Simulation summary

formula  space group  system  theory  remark  smallest-magnitude principal value of the ¹⁷O hyperfine tensor [MHz]  oxygen-17 hyperfine interaction tensor eigenvalue with the middle absolute value [MHz]  principal component of A(¹⁷O) with the largest absolute value [MHz]  core-polarisation term of the isotropic ¹⁷O HFCC [MHz]
monoclinic HfO$_2$  P2$_1$/c, No. 14  C interstitial defect, charge +3, spin 1/2, about C1 symmetry, nucleus: O with 4 Hf at 2.10 to 2.26 Å, 3.01 Å from the atom with the most spin  HSE06  this charge is never the stable one  -2.39  -2.47  -10.9  2.05
alpha-quartz SiO$_2$  -  Si-site As next to a H interstitial defect, charge -1, spin 1/2, about C1 symmetry, nucleus: O with 1 Si at 1.58 Å and 1 As at 1.98 Å, 1.98 Å from the atom with the most spin  HSE06  this charge is never the stable one  -48.1  -49.5  -72.4  4.23
theta-Al$_2$O$_3$  -  O-site F, charge 0, spin 1/2, on the O site with 3 Al at a mean 1.79 Å, about Cs symmetry, nucleus: O with 3 Al at 1.75 to 1.87 Å, 1.75 Å from the atom with the most spin, mean of 2 alike  HSE06  this charge is never the stable one  -62.4  -62.9  -81.6  3.68
ordered Hf$_{0.5}$Zr$_{0.5}$O$_2$  Pc, No. 7  Hf-site Cu, polar orthorhombic phase, Hf and Zr in alternate (001) planes, charge +2, spin 3/2, about C1 symmetry, nucleus: O with 1 Hf at 2.04 Å, 1 Zr at 2.15 Å and 1 O at 2.31 Å, 2.88 Å from the atom with the most spin  HSE06  a lower, rearranged state exists  22.3  23.0  -88.3  31.8